Compound; Space group; System; Method; Remark; Result
RuIr (001) surface; Pmma; 9.4 Å film; HISS; -; density of states within about 0.2 eV of the Fermi level 0.984 states/eV per atom
NiCuAl3 (11-20) surface; R3m; 5.5 Å film; mBEEF; doubtful; density of states within about 0.2 eV of the Fermi level 0.417 states/eV per atom
MgY2Ag; -; (110) film, about 10 Å thick, with Cd for the outermost Ag; rev-vdW-DF2; -; density of states within about 0.2 eV of the Fermi level 1.210 states/eV per atom
Pt2NiZn (100) surface; I4/mmm; 9.7 Å film; GGA-PBEsol; -; "density of states within about 0.2 eV of the Fermi level 0.936 states/eV per atom; spin polarisation near the Fermi level -55.88 %; largest spin moment on one atom 0.740 μB"
YHfP2; R-3m; -; r²SCAN; -; "density of states within about 0.2 eV of the Fermi level 0.337 states/eV per atom; mean Fermi velocity 7.128 10⁵ m/s"
Rh2Au3Zn4 (11-20) surface; P-3m1; 8.6 Å film; GGA-PBEsol; -; density of states within about 0.2 eV of the Fermi level 0.351 states/eV per atom
PtSeTe; C2/m; (010) surface, 4.0 Å film; GGA-PBEsol; -; density of states within about 0.2 eV of the Fermi level 0.446 states/eV per atom
Ta11Ru (001) surface; Immm; 20.6 Å film; r²SCAN; -; density of states within about 0.2 eV of the Fermi level 0.989 states/eV per atom